Calculated properties

amorphous In-Zn oxide (In:Zn = 1:3), O atom (bonded to 2 In and 2 Zn; 2.85 Å from the defect) at an O vacancy (charge 0; the missing O was bonded to 4 Zn; nearest metals Zn at 1.5 Å, Zn at 1.9 Å, Zn at 2.2 Å, Zn at 2.3 Å and Zn at 3.3 Å)
functional: r²SCAN
remark: not checked against measurements; a learned potential made the glass; includes a lasting rearrangement of the glass; with the core hole its sign may differ
ΔEB(O 1s, initial state) with respect to the pristine-film O average: -0.01 eV
defect-induced initial-state shift in the O 1s binding energy of the same atom: 0.20 eV

vacuum-separated ZrO2 (111) slab containing 2 cation layers and constructed from the monoclinic structure (space group P21/c), O → 2 F substitution, 4 per 49 Å² on each side
functional: r2SCAN+rVV10
remark: not checked against measurements
surface stress component parallel to the 7.33 Å lattice vector (positive = tensile): -1.52 N/m
surface stress perpendicular to the 7.33 Å cell edge (tensile positive): 0.42 N/m
magnitude of the surface stress fxy (x along the 7.33 Å cell edge): 0.84 N/m

second transition state in the aqueous cleavage of the Ti-O bond of Ti(OH)2F-OTi(OH)3 (a cluster model of TiO2) by H2O2 (keeping its O-O bond), 3 further explicit waters, etchant at 1 mol/L, a path on which the metal first binds the new group; at this point: H transfer
functional: ωB97M-V/SMD//B3LYP-D4
bond order (Wiberg) of the Ti–O linkage to the departing fragment: 0.97
IAO net charge q(Ti) of the central atom: 1.54 e
partial charge on the leaving oxygen from intrinsic atomic orbital analysis: -0.74 e

amorphous In-Ga-O with In:Ga = 1:5, O atom (neighbours Ga at 1.89 Å (which has 4 O), In at 2.20 Å (5 O), In at 2.27 Å (6 O), In at 2.34 Å (6 O); 3.32 Å from the defect) at an O vacancy holding one H (charge 0; as H on metal; the missing O was bonded to 1 In and 2 Ga; nearest metals Ga at 1.9 Å, In at 2.1 Å, Ga at 2.1 Å, Ga at 3.1 Å and Ga at 3.6 Å)
functional: LAK on r2SCAN geometries
remark: not checked against measurements; a learned potential made the glass; this form is never the stable one in HSE06
contact hyperfine parameter for O-17: -58.3 MHz
principal ¹⁷O hyperfine coupling constant of smallest magnitude: -49.5 MHz
intermediate-magnitude principal value of the ¹⁷O hyperfine tensor: -49.6 MHz
oxygen-17 principal hyperfine parameter A of largest magnitude: -75.7 MHz

reaction Rh(acac)(cod)* → Rh(CH3C(O)CHC(CH2)O)(cod)* + H* on Rh(111) precovered with 5.1 H per nm², 1.57 nm² cell, acac: acetylacetonate, cod: 1,5-cyclooctadiene
functional: harmonic transition-state theory on optB88-vdW//rev-vdW-DF2
remark: the same calculation in rev-vdW-DF2 missed its lab check on clean surfaces' barriers; any barrier to entering the layer is left out; may be too fast, as any rise to the separated fragments isn't counted
log10 of the reactive uptake coefficient at 300 °C, excluding site blocking by the layer: 0.0

c-silicon, W interstitial, most stable geometry for each charge state
functional: r²SCAN
V_rel (q = 0): 2.4 Å^3
slope of the defect formation energy versus biaxial strain in the (001) plane (tensile positive) for charge state 0: -18 meV/%
strain coefficient of the formation energy for uniaxial stress along [110], tension positive, charge state q = 0: -9 meV/%

amorphous TiO2 film surface with an areal OH density of 4.1/nm², reaction C4H9S* + H* → BuSH at a full inhibitor layer of butanethiol (bound by BuSH + OH* → C4H9S* + H2O; 2.7 per nm²), A = 1.46 nm² per cell
functional: transition-state theory on r2SCAN+rVV10
remark: this method missed its lab check on layers' densities and losses; a higher saddle may lie on the way; one patch of a glass that a learned potential made; the loss may only thin the layer; the reference surface relaxed to a lower form
log₁₀ of the net reaction rate per surface site (s⁻¹) at 150 °C, side reactions ignored: 3.9
log₁₀ of the net reaction rate per surface site (s⁻¹) at 250 °C, side reactions ignored: 5.6
log₁₀ of the net reaction rate per surface site (s⁻¹) at 350 °C, side reactions ignored: 6.7
log₁₀ of the net reaction rate per surface site (s⁻¹) at 450 °C, side reactions ignored: 7.6

InGaZnO4 (amorphous, low density, 5.24 g/cm³), O atom (bonded to 1 In, 1 Ga and 2 Zn at 1.86 to 2.34 Å), defect-free, melt-quenched sample 5
functional: LAK on r2SCAN geometries
remark: such values missed their lab check; a learned potential made the glass
C_Q(¹⁷O): 3.77 MHz

junction of (110)-oriented bcc Nb with (111)-oriented fcc Cu, stacking from bottom to top, 10:14 coincidence cell, strain ≤ 1.6%, close-packed rows rotated by 9° from one crystal to the next
functional: r²SCAN
remark: an idealized interface
interface distance d_int between the bottom Nb and top Cu slabs: 2.34 Å
shortest Nb-Cu nearest-neighbor distance across the Cu-on-Nb interface: 2.53 Å

gaseous HfCpH3, name: (cyclopentadienyl)trihydridohafnium
functional: binary-encounter-Bethe (BEB) theory on Hartree-Fock orbitals with an ωB97M-V threshold
remark: not checked against measurements; Hartree-Fock's electronic state may differ from DFT's
total electron-impact ionization cross section at the peak: 15.9 Å²
electron impact energy at maximum σ_ion: 70 eV

gas-phase reaction Hacac → CH3C(O)CHC(CH2)OH + H, Hacac: acetylacetone (enol)
functional: ωB97M(2)//PBE0-D3(BJ)
remark: not checked against measurements
molar enthalpy of reaction at 298 K: 387.3 kJ mol⁻¹

clean Cu(111) surface, reaction [C6H13S]* + Ru(EtCp)2 → EtCp* + [C6H13S]Ru(EtCp) (Ru(EtCp)2 = bis(ethylcyclopentadienyl)ruthenium) at a full inhibitor layer of hexanethiol (bound by HexSH → C6H13S* + ½ H2; 6.1 per nm²), 1.48 nm² surface unit cell, gas-phase pressure of 10 Pa
functional: transition-state theory on r2SCAN+rVV10
remark: not checked against measurements; a structure isn't fully relaxed; an inhibitor lifts off the surface, over an unknown barrier; from a constrained structure, not a true saddle; its electronic state is in doubt; the final products' energy is unknown; with estimated vibrations
log₁₀ of the net reaction rate per surface site (s⁻¹) at 150 °C, side reactions ignored: -79.0
log₁₀ of the net reaction rate per surface site (s⁻¹) at 250 °C, side reactions ignored: -64.0
log₁₀ of the net reaction rate per surface site (s⁻¹) at 350 °C, side reactions ignored: -53.8

fivefold-coordinated site on GaF3(01-12), reaction Ga* + 3 F* + PMe3(g) → Ga vacancy + GaF3(PMe3)(g) at a top Ga atom (originally bonded to 5 F), surface area of 2.01 nm² per cell
functional: RPBE//r2SCAN+rVV10
remark: not checked against measurements
overall reaction energy per removed atom: 0.90 eV

*TiF4 → *TiF3 + *F on Al3Ti(110) (Al-terminated)
functional: harmonic transition-state theory on rev-vdW-DF2
remark: this method missed its lab check on barriers
log10 of the forward rate constant in s⁻¹ at 200 °C: 2.7
log10 of the forward rate constant in s⁻¹ at 300 °C: 4.6
log10 of the forward rate constant in s⁻¹ at 400 °C: 5.9
log10 of the reverse rate constant in s⁻¹ at 300 °C, per site at unit coverages: 11.3
log10 of the reactive sticking probability at 300 °C: 0.0

tetragonal PTO, Ga atom occupying a Pb lattice site
functional: HSE
remark: the host's gap is unsure; not checked against measurements
(+/−) level relative to the valence band maximum: 2.22 eV
(+/−) level's depth below the conduction band minimum: 0.92 eV

α-GeTe (R3m), Al on Ge's site
functional: HSE
remark: this method missed its lab check
upper limit of the stable charge-state range: 1 e
minimum stable charge state: -1 e